DFT results

Calculations on the elementary step *EtCp → *cyclo[C(CHCH3)CHCHCHCH] + *H over Ru(10-11) with rev-vdW-DF2 (remark: not checked against measurements) yield a reaction energy (each species adsorbed separately) of -0.62 eV.
Calculations on the reaction SiH2OC(CH3)(CHC(CH3)(O))* → acac* + SiH2* on Mo(321) (acac: acetylacetonate) with RPBE//rev-vdW-DF2 (remark: not checked against measurements) yield a reaction energy (each species adsorbed separately) of -0.84 eV.